## titanium(III) sulfide in C2/m
DFT (r2SCAN) results
partial DOS of Ti 3d states at EF per eV and Ti atom: 1.07
partial DOS of S 3p states at EF per eV and S atom: 0.098

## CuHfNS in R-3m
hybrid DFT (HSE06) results
calculated band gap: 1.8 eV

## SrAgSeBr in R-3m
r2SCAN+rVV10 shifted to the HSE06 gap results
calculated absorption threshold measured from the band-gap energy: 0.02 eV
direct optical absorption onset E_onset at 10 μm⁻¹: 3.67 eV
589 nm absorption coefficient due to k-conserving transitions: 0.00 per μm
theoretical maximum power conversion efficiency of a 0.5 μm thick solar cell from direct absorption: 12.1 %

## In₃AgCa₄ in P4/mmm
DFT (r2SCAN) results
L*: 80
a* (CIELAB colour): 8
b* (CIELAB color): 6
chroma in the CIE L*a*b* colour space: 10